Ba2H2AtCl (P4mm) by PET-MAD-S 1.6 (machine-learned potential) (remark: doubtful: the cell and its end members may not have kept one structure) → alloy formation enthalpy from the P4/nmm parent compounds BaHAt and BaHCl 30.37 meV per atom